First-principles data

compound  space group  method  result
K8CaSe6  I-42m  r²SCAN+rVV10  states at the Fermi level per eV per atom of its element (Ca 3d) 0.079; states at the Fermi level per eV per atom of its element (Se 4p) 0.66
Sr2NpPuO6  P21/c  r²SCAN+U  energy of formation -3.42 eV/atom
BaZn3Al2  Cmcm  DFT-r2SCAN  interband ε2 (0.5 eV) 68; interband ε2 (0.75 eV) 45; interband ε2 (1 eV) 39; interband ε2 (1.25 eV) 43; interband ε2 (1.5 eV) 42; interband ε2 (2 eV) 33
K2Na3TlO4  Pnnm  DFT-r2SCAN  distance to the next valence band 0.00 eV
Ag4ZrSe4  I-42m  r²SCAN+rVV10  mean Bader basin volume (Ag) 23.4 Å³; mean Bader basin volume (Zr) 14.8 Å³; mean Bader basin volume (Se) 30.4 Å³
Ba2RhIrO6  C2/m  DFT-r2SCAN  net moment 0.00 μB/atom
Mn3Ga2Al2  C2/m  DFT-r2SCAN  states at the Fermi level 0.38 per eV per atom
CaYRu4  F-43m  DFT-r2SCAN  net moment 0.55 μB/atom
CaNi2(VO)2(PO4)4  Pmc21  r²SCAN+U  electrons per atom (filled shells, Ni 3d) 8.2; band centre from the valence band top (filled shells, Ni 3d) -2.81 eV; electrons per atom (filled shells, V 3d) 2.8; band centre from the valence band top (filled shells, V 3d) -4.54 eV; electrons per atom (filled shells, P 3p) 1.0; band centre from the valence band top (filled shells, P 3p) -5.67 eV
BaCaWF7  P21/c  r²SCAN+U  net moment 0.00 μB/atom
(NH3OH)3PO4  R3c  r²SCAN with spin–orbit coupling  valence spin splitting 0.00 meV; conduction spin splitting 0.00 meV
Y6Mg2C  C2/m  DFT-r2SCAN  density 3.95 g/cm³
NaPb2IO6  P21/c  DFT-r2SCAN  bulk over shear modulus 2.35; longitudinal sound speed 3.62 km/s; transverse sound speed 1.89 km/s; mean sound speed 2.11 km/s; Debye temperature 260 K; minimum lattice thermal conductivity 0.70 W/(m K)
Na2NpN3  C2/m  DFT-r2SCAN  mean Bader basin volume (Na) 8.8 Å³; mean Bader basin volume (Np) 14.8 Å³; mean Bader basin volume (N) 17.2 Å³
Ca3Mn2WO9  P21/c  r²SCAN+U  mean Bader basin volume (Ca) 11.3 Å³; mean Bader basin volume (Mn) 7.8 Å³; mean Bader basin volume (W) 8.4 Å³; mean Bader basin volume (O) 12.7 Å³
Ca5Ge3O11  P-1  DFT-r2SCAN  shear modulus 32.4 GPa; Young's modulus 85.7 GPa; Poisson ratio 0.32; density 3.80 g/cm³; hydrostatic bulk modulus 76.8 GPa; universal anisotropy index 3.1